Calculated properties

Q: What does r2SCAN give for recoil-free γ-ray resonance absorption by iridium-193 in Li3Ir2H9 in P63/mmc?
A: The isomer shift against Ir metal (Ir) is 0.67 mm/s.

Task: estimate the r2SCAN result for ZrRh5P in P4/mmm.
Answer: states at the Fermi level 0.53 per eV per atom

Task: estimate the r2SCAN result for SrGaAl3 in I4mm.
Answer: reflectance (450 nm) 64 %, reflectance (550 nm) 58 %, reflectance (633 nm) 57 % and reflectance (650 nm) 55 %

Q: What does r2SCAN with spin–orbit coupling give for C12H8BrClN2O4 in P-1?
A: The valence spin splitting is 0.00 meV, the valence spin splitting coefficient α is 0.00 eV Å, the conduction spin splitting is 0.00 meV and the conduction spin splitting coefficient α is 0.00 eV Å.